AlSI [C2/m] | r²SCAN+D3(BJ) | lowest optical phonon at the zone centre (negative if imaginary) 33.70 cm⁻¹ | mean lattice thermal conductivity at 300 K 3.144 W/(m K) | mean lattice thermal conductivity at 300 K with a single isotope of each element 3.156 W/(m K)
Pb3WO6 [C2/m] | r²SCAN+rVV10 | volume 15.1 Å³/atom
AuO$_2$Sc [R-3m], +3% biaxial strain parallel to (0001) | WC | computed band gap 1.96 eV
B2NP [R3m] | SevenNet-l3i5 (machine-learned potential) (remark: doubtful: it relaxed to a cell whose proportions differ from the given one's by over 8%) | volume 8.1 Å³/atom
GaIr$_3$ [Cmmm] | vdW-DF-cx | density of states within about 0.2 eV of the Fermi level 0.744 states/eV per atom | mean Fermi velocity 4.824 10⁵ m/s
ScInN2 [Amm2] | HSE06 | computed smallest direct gap 2.211 eV
powellite (CaMoO$_4$), +2% biaxial strain parallel to (110) | r²SCAN | energy relative to the unstrained cell 4.533 meV/atom | mean in-plane stress, positive in tension 2.738 GPa
AlNb [P6$_3$/mmc] | GGA-PBEsol | volume 17.0 Å³/atom
La3NbO7 [Cmcm] | GGA-PBEsol | energy of formation -3.36 eV/atom
As$_4$BeSi$_2$Sr [I-4] | HSE06 | computed band gap 0.61 eV
HfO$_3$Sn [R3m] | LDA | static permittivity 24.0
NNiSi$_2$SrZn [F222] | PBEsol+DMFT | largest lasting moment of a d shell in the paramagnet 0.053 μB | largest instantaneous moment of a d shell 0.961 μB | mass enhancement of the quasiparticles 1.116
Mg$_5$O$_6$Zn [R32] | WC | volume 11.3 Å³/atom
Y3Ga2InN6 [C2/m] | r²SCAN | hole mass (harmonic mean over directions) 0.579 m_e
As$_2$B$_3$InSb$_2$ [Amm2], -3% biaxial strain parallel to (001) | HSE06 | volume 18.5 Å³/atom
Mg4TaNbN6 [Cm], +0.8% biaxial strain in the (100) plane | GGA-PBEsol | volume 13.2 Å³/atom
LaGaAl [Amm2] | r²SCAN | volume 24.7 Å³/atom
S$_5$Se$_3$Sn$_3$V [Pm] | rVV10 | net moment 0.05 μB/atom
AsSbSnZn [I2$_1$2$_1$2$_1$] | PET-OMAD-S (machine-learned potential) | shear modulus (Hill average) 23.25 GPa | Young's modulus (Hill average) 60.50 GPa | Poisson's ratio (Hill average) 0.301 | longitudinal speed of sound in a polycrystal 3.798 km/s | transverse speed of sound in a polycrystal 2.026 km/s | elastic Debye temperature 222.1 K
AgAu$_4$Hf [C2/m] | vdW-DF2 | volume 20.6 Å³/atom
Gd3YO4F4 [Cm] | SevenNet-0 (machine-learned potential) | energy of formation -3.83 eV/atom
Ni2CuAl [I-4m2] | PET-OMat-S (machine-learned potential) | shear modulus (Hill average) 58.60 GPa | Young's modulus (Hill average) 157.0 GPa | elastic constant C11 211.2 GPa | elastic constant C12 128.5 GPa | elastic constant C13 149.7 GPa | elastic constant C33 194.2 GPa
Mg2CdZnTe4 [I-4] | DD-RSH-CAM | computed band gap 2.85 eV
YBiO2S [P3m1] | GGA-PBEsol | hole mass (harmonic mean over directions) 0.639 m_e | shear modulus (Hill average) 53.85 GPa | Young's modulus (Hill average) 140.1 GPa | elastic constant C11 176.7 GPa | elastic constant C12 87.62 GPa
ordered Sc$_{0.25}$Ga$_{0.25}$Al$_{0.5}$N [P4mm] | GGA-PBEsol (remark: doubtful) | mean electronic relative permittivity 9.641 | mean lattice thermal conductivity at 300 K 7.985 W/(m K) | lattice thermal conductivity across the c axis at 300 K 9.011 W/(m K) | lattice thermal conductivity along the c axis at 300 K 5.932 W/(m K) | mean lattice thermal conductivity at 300 K with a single isotope of each element 7.996 W/(m K) | long-wavelength refractive index (mean over directions) 3.105
Ti4AsSiN2 [P-6m2] | GGA-PBEsol | bulk modulus 190 GPa
ordered Al$_{0.25}$Sc$_{0.25}$In$_{0.5}$N [R-3m] | GGA-PBEsol | lowest optical phonon at the zone centre (negative if imaginary) 93.62 cm⁻¹ | mean electronic relative permittivity 8.404 | mean lattice thermal conductivity at 300 K 7.050 W/(m K) | lattice thermal conductivity across the c axis at 300 K 7.614 W/(m K) | lattice thermal conductivity along the c axis at 300 K 5.920 W/(m K) | mean lattice thermal conductivity at 300 K with a single isotope of each element 7.054 W/(m K)
ZnGeO3 [R-3], on the lattice of ZnHfO3 | GGA-PBEsol | lowest optical phonon at the zone centre (negative if imaginary) 47.89 cm⁻¹
LuTaO4 [P2/c], +2.4% uniaxial strain along [010], other dimensions held | optB86b-vdW | computed smallest direct gap 4.468 eV
Al$_2$Ir$_6$Zn$_3$Zr [Immm], +0.75% biaxial strain parallel to (100) | r²SCAN | lowest optical phonon at the zone centre (negative if imaginary) 87.85 cm⁻¹
Mg5CdS3Se3 [Pmm2] | PBEsol+D3(BJ) | volume 18.5 Å³/atom
Cs4RbCuO2Te [P4/mmm] | HSE06 (remark: doubtful: it includes the strain energy of another functional's geometry) | energy of formation -1.05 eV/atom